{"compound": "CdSnBi₂", "space_group": "#122", "system": "neutral Sn antisite on the Cd site, 32-atom supercell, elemental reference states", "method": "LDA", "remark": "doubtful: it includes the strain energy of another functional's geometry", "defect formation enthalpy ΔH_f [eV]": -0.1}
{"compound": "AgCu₂Al₄", "space_group": "#166", "system": "neutral vacancy on the Ag sublattice, 28-atom supercell, elemental reference states", "method": "PBEsol", "defect formation enthalpy ΔH_f [eV]": 1.0}
{"compound": "Pd₂Ag₇", "space_group": "#189", "system": "neutral vacancy on the Pd sublattice, Ag-rich environment, 27 atoms per supercell", "method": "PET-OMat-S (machine-learned potential)", "remark": "doubtful: the cells may differ in a second way, such as a distortion that only some of them made, so their differences needn't come from the stated change", "defect formation enthalpy ΔH_f [eV]": 0.6}
{"compound": "In₅AlAs₄Sb₂", "space_group": "#1", "system": "neutral vacancy on the As sublattice (site 1 of 4), 24-atom supercell, elemental reference states", "method": "MS0", "remark": "doubtful: it includes the strain energy of another functional's geometry", "defect formation enthalpy ΔH_f [eV]": 2.2}
{"compound": "CsCu4S3", "space_group": "P4/mmm", "system": "neutral Cu vacancy, 32-atom cell, from the pure elements", "method": "LDA", "remark": "doubtful: it includes the strain energy of another functional's geometry", "defect formation enthalpy ΔH_f [eV]": 0.5}
{"compound": "Ba₃AuGa", "space_group": "#69", "system": "neutral vacancy on the Ba sublattice (4-fold site), 30-atom supercell, elemental reference states", "method": "rev-vdW-DF2", "defect formation enthalpy ΔH_f [eV]": 1.3}
{"compound": "MgAu₆Zn₅", "space_group": "#12", "system": "neutral vacancy on the Zn sublattice (site 1 of 3), 24-atom supercell, elemental reference states", "method": "PBEsol", "defect formation enthalpy ΔH_f [eV]": 0.7}
{"compound": "MgZnAl4O8", "space_group": "R3m", "system": "neutral Al vacancy (4-fold site), 56-atom cell, from the pure elements", "method": "PBEsol", "defect formation enthalpy ΔH_f [eV]": 9.8}
{"compound": "HfZrSSe3", "space_group": "P-3m1", "system": "neutral S interstitial, 48-atom cell, from the pure elements", "method": "optB88-vdW", "remark": "doubtful: it includes the strain energy of another functional's geometry", "defect formation enthalpy ΔH_f [eV]": 1.1}
{"compound": "Cd₈SSeTe₆", "space_group": "#160", "system": "neutral vacancy on the Te sublattice (site 3 of 6), 48-atom supercell, elemental reference states", "method": "r2SCAN", "defect formation enthalpy ΔH_f [eV]": 2.8}
{"compound": "HfZrPtTe6", "space_group": "P3m1", "system": "neutral Te vacancy (site 2 of 6), 36-atom cell, from the pure elements", "method": "HSE06+D3(BJ)", "remark": "doubtful: it includes the strain energy of another functional's geometry", "defect formation enthalpy ΔH_f [eV]": 3.9}
{"compound": "Sc4RhPt2Pd", "space_group": "R-3m", "system": "neutral Sc vacancy (next to 3 Pd, 4 Pt and 1 Rh), 32-atom cell, from the pure elements", "method": "HSE06", "remark": "doubtful: it includes the strain energy of another functional's geometry", "defect formation enthalpy ΔH_f [eV]": 3.0}
{"compound": "Fr₂CuF₆", "space_group": "#225", "system": "neutral H interstitial, 36-atom supercell, elemental reference states", "method": "r2SCAN+rVV10", "remark": "doubtful: the cells may differ in a second way, such as a distortion that only some of them made, so their differences needn't come from the stated change", "defect formation enthalpy ΔH_f [eV]": 1.6}
{"compound": "Ca₂Zn₆Si₃", "space_group": "#157", "system": "neutral Zn antisite on the Ca site, 33-atom supercell, elemental reference states", "method": "LDA", "remark": "doubtful: it includes the strain energy of another functional's geometry", "defect formation enthalpy ΔH_f [eV]": 3.6}
{"compound": "In₃GaP₄", "space_group": "#115", "system": "neutral vacancy on the In sublattice (site 1 of 2), 32-atom supercell, elemental reference states", "method": "LDA", "remark": "doubtful: it includes the strain energy of another functional's geometry", "defect formation enthalpy ΔH_f [eV]": 4.3}
{"compound": "Sc₂AsSe", "space_group": "#123", "system": "neutral vacancy on the As sublattice, 32-atom supercell, elemental reference states", "method": "SevenNet-0 (machine-learned potential)", "defect formation enthalpy ΔH_f [eV]": 3.3}
{"compound": "Hf₃RhCoCuAl₃", "space_group": "#174", "system": "neutral Rh antisite on the Al site, 27-atom supercell, elemental reference states", "method": "PET-MAD-S 1.6 (machine-learned potential)", "defect formation enthalpy ΔH_f [eV]": 0.0}
{"compound": "Ta₃Au", "space_group": "#123", "system": "neutral Ta antisite on the Au site, Ta-rich environment, 32 atoms per supercell", "method": "PBEsol", "defect formation enthalpy ΔH_f [eV]": -0.1}
{"compound": "In₃Al₃PAs₅", "space_group": "#146", "system": "neutral vacancy on the In sublattice, 24-atom supercell, elemental reference states", "method": "MACE-MPA-0 (machine-learned potential)", "defect formation enthalpy ΔH_f [eV]": 2.9}
{"compound": "Ni₆AuAg₃In₂", "space_group": "#156", "system": "neutral Au self-interstitial, 36-atom supercell, elemental reference states", "method": "PET-OMat-S (machine-learned potential)", "defect formation enthalpy ΔH_f [eV]": -0.5}
{"compound": "Cs2Sr2AsBi", "space_group": "P4mm", "system": "neutral As vacancy, 24-atom cell, from the pure elements", "method": "r2SCAN+D3(BJ)", "defect formation enthalpy ΔH_f [eV]": 4.1}
{"compound": "La₄Br₅Cl", "space_group": "#12", "system": "neutral vacancy on the La sublattice (next to 4 Br and 2 Cl), 30-atom supercell, elemental reference states", "method": "HSE06", "remark": "doubtful: it includes the strain energy of another functional's geometry", "defect formation enthalpy ΔH_f [eV]": -0.1}
{"compound": "Ge5Si4C", "space_group": "Cm", "system": "neutral Si interstitial, 30-atom cell, from the pure elements", "method": "HSE06", "remark": "doubtful: it includes the strain energy of another functional's geometry", "defect formation enthalpy ΔH_f [eV]": -1.2}
{"compound": "MnV₂ZrO₆", "space_group": "#146", "system": "neutral Mn antisite on the Zr site, 40-atom supercell, elemental reference states", "method": "HSE06", "remark": "doubtful: it includes the strain energy of another functional's geometry", "defect formation enthalpy ΔH_f [eV]": 5.6}